First-principles data

Task: estimate the DD-RSH-CAM result for a tin dopant on a selenium site in monoclinic As2Se3 (P2_1/c) (Wyckoff position 4e, coordinated by 2 As at 2.41 Å on average).
Answer: nearest-neighbor Sn-As distance (charge state -2) 2.77 angstrom and Sn displacement from the ideal lattice site, charge state -2 0.55 angstrom